Simulation summary

When LuCaNH$_2$ (P-6m2, hexagonal) is calculated with rev-vdW-DF2, the formation energy is -0.40 eV per atom.